Calculated properties

Formula & Symmetry & Case & Functional & Remark & Result \\
\hline
PtAlSe4 & P2/m & - & r²SCAN+rVV10 & - & Pt–Se nearest-neighbor distance 2.49 Å; Al–Se nearest-neighbor distance 2.51 Å \\
PtP₂O₇ (platinum(IV) pyrophosphate) & P2₁/c & neutral platinum vacancy, 2a site (0, 0, 0), Pt-rich conditions & DFT (r2SCAN) & - & formation energy 8.46 eV \\
SnCa(001) slab & Cmcm & top layer a half layer of SnCa, then SnCa & DFT (r2SCAN) & - & work function 3.66 eV \\
Cd₂Mg₂TeSe₃ & C2 & magnesium vacancy, in the growth limit that most favours this defect & r²SCAN+rVV10 with HSE06 band edges & further charges may be stable & formation energy for E_F in the middle of the band gap 1.70 eV \\
Al₂Se₃ (dialuminum triselenide) & Cc & (010) slab, top layer AlSe₃, then Al & DFT (r2SCAN) & - & shift of the outer Al atoms toward the vacuum, relative to the slab midplane -1.31 Å \\
GeSiS₄ & I4̄ & substitutional antimony on the germanium site & r²SCAN with HSE06 band edges & - & zero-phonon transition energy for hole capture by the q = 0 defect 1.82 eV; relaxation energy for hole capture in charge state 0 0.73 eV; average vibrational quantum for hole capture by a center of charge 0 28 meV; S (Huang–Rhys, lower bound) for h⁺ capture at q = 0 26.3; classical hole capture barrier (q = 0) 0.40 eV; peak photon energy emitted if hole capture by the 0 charge state is radiative 1.09 eV \\
Ca2Sb2O2Se3 & C2/m & (001) surface, ending in half a plane of Se over Sb, from the bulk band edges & hybrid DFT (HSE06) & - & conduction band minimum below the vacuum level 4.07 eV \\
PbGaO₄B(001) slab & Pnma & top layer O, then Pb, B, 2 O, O and 2 Ga & DFT (r2SCAN) & - & shift of the outer O atoms toward the vacuum, relative to the slab midplane 0.07 Å \\
Ge₄SeS₃(001) slab & Pm & top layer S, then Ge, Ge, S and Se, from the bulk band edges & r²SCAN+rVV10 & - & E_vac − E_VBM 4.96 eV \\
beta-tellurium(VI) oxide(112̄0) slab & - & top layer 2 O, then O & DFT (r2SCAN) & - & shift of the outer O atoms toward the vacuum, relative to the slab midplane 0.49 Å \\
HfS2 & R-3m & S vacancy, in the growth that favours it most & r²SCAN+rVV10 with HSE06 band edges & further charges may be stable & formation energy for E_F in the middle of the band gap 0.83 eV \\
BeZn₂O₃ & Imm2 & substitutional chlorine on the oxygen site, Wyckoff position 2b at (0, 0.5, 0.3) & r²SCAN with HSE06 band edges & - & trap level E_t − E_v (+1/0) 3.52 eV; trap depth E_c − E_t (+1/0) 0.06 eV \\
HoCuS2 & Pnma & Ho vacancy, in the growth that favours it most & r²SCAN with HSE06 band edges & - & formation energy for E_F in the middle of the band gap 0.97 eV \\
BaGe₂ (barium digermanide) & Pnma & substitutional boron on the germanium site, defect on 8d at 0.19, 0.06, 0.65, under the growth conditions where it forms most easily & r²SCAN with HSE06 band edges & - & formation energy at the VBM for charge state -1 2.86 eV \\
MgCrO₄ (magnesium chromate(VI)) & Cmcm & oxygen self-interstitial & r²SCAN with HSE06 band edges & - & trap level E_t − E_v (+1/0) 1.21 eV; trap depth E_c − E_t (+1/0) 2.58 eV \\
MgTi2O4 & I41/a & (110) surface, ending in half a plane of Mg over O, from the bulk band edges & r²SCAN+U & - & E_vac − E_VBM 4.08 eV \\
AuMn₃N(110) slab & Pm3̄m & top layer 2 Mn, then MnAuN & DFT (r2SCAN) & - & work function 3.90 eV \\
Mn5Si3-type pentavanadium trisilicide & - & isolated Hf solute atom & DFT (r2SCAN) & it replaces V & heat of solution ΔH_sol at the solubility limit 0.45 eV; solute-induced volume change 6.8 Å³ per solute atom \\
SnGe7 & P-43m & dilute Ir solute & DFT (r2SCAN) & it replaces Sn; with a chemical potential of 0.0 eV for the replaced atom & E_sol relative to the pure solute element 0.56 eV \\
h-boron nitride & - & substitutional carbon on the nitrogen site next to a hydrogen interstitial defect & PBE0 & C_N–H_i(-2) is lower with its parts further apart & pair binding energy (C_N⁻¹ + Hᵢ⁻¹ -> (C_N-Hᵢ)⁻², positive if bound) -0.72 eV \\
Sc4Te5Se & C2/m & (20-1) surface, ending in half a plane of Te over 2 Sc & r²SCAN+rVV10 & - & shift of the outer Te atoms toward the vacuum, relative to the slab midplane 0.00 Å \\
Rh₂BaF₁₂ & P1̄ & - & hybrid DFT (HSE06) & - & calculated monolayer bandgap E_g 2.10 eV \\
In₂Mg₂Se₅ & P3̄m1 & substitutional aluminum on the magnesium site & hybrid DFT (HSE06) & - & trap level E_t − E_v (+1/0) 1.43 eV; trap depth E_c − E_t (+1/0) 0.01 eV \\
BiYO₃(010) slab & Pnma & top layer a half layer of BiO, then O, from the bulk band edges & hybrid DFT (HSE06) & - & conduction band minimum below the vacuum level 1.31 eV \\